1. 3-layer stack of α-In2Se3 (fourfold side down) in AbBcA BaAcB AbBcA stacking, sites lettered from the bottom, anions in capitals: LDA (remark: not checked against measurements; rough, as the gap is nearly or fully closed) vacuum-aligned VBM (upper-side vacuum) -6.487 eV, conduction band minimum relative to the top vacuum level -6.566 eV